Calculated properties

WC predicts that Pd₄PtNiLa₂B (space group I4mm, tetragonal) (remark: doubtful: it includes the strain energy of another functional's geometry) has a mixing energy relative to La₂Pt₂Pd₄B and La₂Ni₂Pd₄B in the I4/mmm structure of 3.752 meV/atom.